DFT results

## α-cristobalite SiO2(101) with 4.9 single silanols per nm², band of the Si-O stretch of OH bonded to Si (mixed with the motion of the slab's own bonds; bend of OH bonded to Si; 5 modes per cell) at the reacting site before the step O-Ru(C5H5)* + HCOOH → O-Ru(O2CH)* + CpH (earlier: RuCp2 binds at O-H and loses Cp as CpH), 1.6 nm² cell
GGA-PBEsol results
remark: not checked against measurements
infrared intensity (per cell, field normal to the surface): 220 km/mol